Simulation summary

Formula & Space group & Functional & G-modulus [GPa] & Elastic modulus [GPa] & Negative ratio of transverse to axial strain & Calculated density [g/cm3] & Bulk modulus B [GPa] & Universal elastic anisotropy index \\
\hline
MgMoRh6 & P4/mmm & r2SCAN & 133 & 337 & 0.26 & 10.9 & 237 & 0.66 \\
Ti3Ir2Sn3 & P-62m & r2SCAN & 71.1 & 184 & 0.29 & 10.3 & 149 & 0.10 \\
Fe2Si3 & P-3m1 & r2SCAN & 118 & 302 & 0.28 & 5.59 & 226 & 0.26 \\
BaCa2LaAg4 & R-3m & r2SCAN & 14.6 & 38.4 & 0.31 & 5.80 & 32.1 & 0.86 \\
Bi3IrS6 & P21/m & r²SCAN+rVV10 & 17.1 & 45.2 & 0.32 & 7.04 & 38.3 & 2.9 \\
BiGaRh2S6 & P21/m & r2SCAN & 33.4 & 84.5 & 0.26 & 5.61 & 56.0 & 1.0 \\
double perovskite Ba2CoMoO6 & - & r²SCAN+U & 68.3 & 176 & 0.29 & 6.56 & 140 & 0.50 \\
La6RhIr2Pd & R3 & r2SCAN & 17.6 & 47.0 & 0.33 & 7.81 & 46.8 & 0.14 \\
ScZr2NbO & P4/mmm & r2SCAN & 71.0 & 182 & 0.28 & 6.31 & 137 & 0.41 \\
Zr4AgIn5 & P4/mmm & r2SCAN & 45.5 & 118 & 0.30 & 8.09 & 96.9 & 0.99 \\
Sc8O3N5 & R-3m & r2SCAN & 153 & 367 & 0.20 & 4.43 & 205 & 0.00 \\
LaMgPd2In4 & Amm2 & r2SCAN & 29.3 & 78.1 & 0.33 & 7.74 & 77.4 & 1.1 \\
Ba2AlV2F11 & P32 & r²SCAN+U & 23.2 & 61.4 & 0.32 & 4.57 & 53.8 & 0.84 \\
In2Bi & P63/mmc & r²SCAN+rVV10 & 10.9 & 30.2 & 0.39 & 8.58 & 44.7 & 2.8 \\
Y3In3TiTe8 & R-3m & r²SCAN+rVV10 & 22.7 & 54.5 & 0.20 & 5.61 & 30.5 & 0.92 \\
Y8ZnP3Te4 & R-3m & r²SCAN+rVV10 & 44.5 & 111 & 0.25 & 5.51 & 73.3 & 1.0 \\